{"compound": "wurtzite BeO", "system": "Ge-for-Be substitution, 1/36 substitution", "method": "TM", "remark": "doubtful: it includes the strain energy of another functional's geometry", "substitution energy E_sub [eV]": 7.68}
{"compound": "Ta2Mo5C3N4", "space_group": "P-6m2", "method": "PET-MAD-S 1.6 (machine-learned potential)", "enthalpy of formation [eV per atom]": -0.40}
{"compound": "LaSi₃Sr", "space_group": "Cmcm", "system": "neutral La-on-Sr antisite defect, vs. pure elements, 30 atoms/cell", "method": "BLYP", "remark": "doubtful: it includes the strain energy of another functional's geometry", "E_form [eV]": -0.26}
{"compound": "inverse Heusler CoGaMn₂", "space_group": "F4̄3m", "system": "(110) surface, 4.0 Å thick film", "method": "r²SCAN", "remark": "doubtful: the reference from which the result counts may be unsound", "specific surface energy [J m-2]": 1.46}